Calculated properties

PET-OMAD-S (machine-learned potential) gives IrCuGa4 in P4/mmm a bulk modulus of 108 GPa.
PET-OMat-S (machine-learned potential) predicts that monoclinic Cd6 S5 Te1 in Cm has a bulk modulus of 49 GPa.